Task: estimate the r2SCAN result for Ge (Fd-3m) with In on 3.12% of the Ge sites (1.4×10²¹ cm⁻³) (periodic array of neutral dopants, at the undoped r2SCAN lattice, conduction band edge taken at L) (remark: not checked against measurements).
Answer: change from spin-orbit coupling in the Fermi level's depth in the band (undoped host with as many holes in rigid bands) 0.092 eV

Q: What does harmonic transition-state theory on r2SCAN+rVV10//rev-vdW-DF2 give for splitting of chemisorbed SiH2Br into adsorbed SiHBr and a hydrogen adatom on Si-terminated TaSi2(10-12) (remark: the same calculation in rev-vdW-DF2 missed its lab check on barriers; the surface itself rearranges; further bonds break past the saddle)?
A: The log10 of the backward rate constant in s⁻¹ (300 °C, per site at unit coverages) is 9.6.

Q: What does r2SCAN give for V_O near the a-Al2O3/bixbyite-In2O3(001) interface (0.0 Å into the bixbyite In2O3 from interface 1, total charge +1, reaction: H in the O vacancy → the vacancy + H on a nearby anion) (remark: one path at one site in one model; the products have a lower arrangement; not checked against measurements)?
A: The reverse barrier is 1.04 eV and the reaction energy (final less initial state) is 0.89 eV.

Task: estimate the HSE06 result for H interstitial in 1:3:2 (In:Ga:Zn) amorphous In-Ga-Zn oxide (3-site average, local environment 1 In + 1 Ga) (remark: a learned potential made the glass; not checked against measurements; in r2SCAN it would probably ionise first at some sites; a larger cell would probably lower r2SCAN's barrier at some sites).
Answer: lowest single-hop barrier (charge -1, from H on metal to a hydroxyl) 0.89 eV

Task: estimate the r2SCAN result for Be on In's site at the I2 stacking fault on (0001) in hexagonal InN (indium nitride) [P63mc] (defect charge of -1) (remark: not checked against measurements).
Answer: segregation energy (on the site nearest the fault plane, negative if bound, from the side of the polar fault on which the guest's energy is lower) 0.119 eV and segregation energy (on the lowest site near the fault, negative if bound, from the side of the polar fault on which the guest's energy is lower) 0.011 eV

Q: What does CCSD(T)//ωB97X-D3(BJ) give for the gas-phase dissociative electron attachment e⁻ + Ti(OiPr) → Ti⁻ + OiPr (remark: not checked against measurements; a ground state's spin is unsure)?
A: The thermochemical threshold energy at 0 K is 4.10 eV.

Task: estimate the rev-vdW-DF2//r2SCAN+rVV10 result for Mo(CO)6 adsorbed on a full inhibitor layer of butyl(dimethylamino)dimethylsilane (bound by SiMe2(nBu)(NMe2) → SiC8H20N* + ½ H2; 2.0 per nm²), less one molecule per cell, on bare Mo(110) (1.54 nm² cell) (remark: not checked against measurements).
Answer: molecular adsorption energy (negative if bound) -0.38 eV

Task: estimate the r2SCAN result for a Ga atom (bonded to 4 O; 3.94 Å from the defect) at interstitial H (charge -1; as H on metal; nearest metals Zn at 1.7 Å, In at 2.0 Å, In at 2.6 Å, Zn at 3.0 Å and Ga at 3.1 Å) in amorphous In-Ga-Zn oxide (In:Ga:Zn = 1:2:1) (remark: such values missed their lab check; a learned potential made the glass; usually not the lowest form at this charge).
Answer: quadrupole coupling C_Q of ⁷¹Ga -11.5 MHz and field-gradient asymmetry η 0.34

Task: estimate the rev-vdW-DF2 result for CH2CHCHCH2 adsorbed on Ru(0001) (remark: this method missed its lab check).
Answer: adsorption energy (negative if bound) -2.50 eV and formation energy (against CH4(g) and H2(g)) 2.27 eV

Q: What does a collision-limit estimate on ωB97M-V//PBE0-D3(BJ) give for the gas-phase reaction Cr(CO)5(CNMe) → Cr(CO)4(CNMe) + CO (CNMe: methyl isocyanide) (remark: not checked against measurements)?
A: The log10 of an upper bound on the high-pressure rate constant in s⁻¹ (200 °C) is 1.9, the log10 of an upper bound on the high-pressure rate constant in s⁻¹ (300 °C) is 5.0 and the log10 of an upper bound on the high-pressure rate constant in s⁻¹ (400 °C) is 7.1.

Q: What does LAK ΔSCF on r2SCAN geometries give for an In atom (with a share of the trapped electrons; neighbours O at 2.13, 2.14 and 2.26 Å; nearest metal Zn at 2.57 Å; 2.4 Å from the defect) at interstitial H (charge -1; as a hydroxyl; nearest metals In at 2.4 Å, In at 2.5 Å, Ga at 2.6 Å, Zn at 2.7 Å and Zn at 2.8 Å) in amorphous mixed oxide of indium, gallium and zinc in the atomic proportions 3:1:2 (remark: not checked against measurements; a learned potential made the glass; metals trap two of the electrons, and in HSE06 such forms are almost never as stable as charge +1; without the cell's charged background, about 0.2 eV higher per unit of positive charge)?
A: The core-level In 3d binding-energy shift (relative to its element's mean in the defect-free film) is -0.21 eV.

Task: estimate the HSE06 result for an iron atom occupying an aluminum lattice site in AlSb (aluminum antimonide) (remark: this method missed its lab check).
Answer: highest stable charge 0.00 e and lowest stable charge -1 e